DFT results

Q: What does ωB97X-D3(BJ) give for gaseous MgCp⁻ (singlet, anion of: (cyclopentadienyl)magnesium)?
A: The Hirshfeld charge of the magnesium atom is -0.25 e and the Hirshfeld (stockholder) charge of coordinated cyclopentadienyl is -0.75 e.

Q: What does ωB97X-D3(BJ) give for gaseous Mg(EtCp)2 (name: bis(ethylcyclopentadienyl)magnesium)?
A: The Hirshfeld charge of the magnesium atom is 0.48 e and the Hirshfeld charge on each ethylcyclopentadienyl ligand is -0.24 e.